First-principles data

At the r2SCAN+rVV10 level, the (111) surface plane of Li3P in Fm-3m, no. 225 shows a surface energy of 0.69 J/m².

According to DFT-PBE, the (001) surface plane of Sc2Ir in I4/mmm, no. 139 has a work function of 3.69 eV.

At the DFT-r2SCAN level, NbRe47 in P-62m, no. 189 shows a density of 20.69 g/cm³, an energy above competing phases of 33 meV/atom and a states at Fermi level of 0.74 per eV per atom.

According to r2SCAN+rVV10, BiTe2 in C2/m has a volume of 35.1 Å³ per atom.

According to DFT-r2SCAN, HfTl in P-3m1 has a volume of 24.9 Å³ per atom.

At the DFT-PBE level, the (11-20) surface plane of zeta′-Au5Sn shows a surface energy of 0.52 J/m².

At the PBE (216 sites) level, ClV⁺ in 3C-SiC with side Sn+Sn and back Sn at (+2, +2, −2)% strain shows a zero-field splitting D of 824.5 MHz, a contact coupling a of ¹³C at C1 of 77.9 MHz and a dipolar coupling b of ¹³C at C1 of 21.2 MHz.

According to DFT-r2SCAN, Li7Mg2Ga7O16 in P2/m, no. 10 has a formation energy of -2.27 eV per atom.